Computed values

Task: estimate the DD-RSH-CAM+SOC result for Ti₂PbCaO₆ [P4mm].
Answer: theoretical band gap 4.06 eV

Task: estimate the LDA result for TiMnRhSn [F-43m].
Answer: formation energy -0.47 eV per atom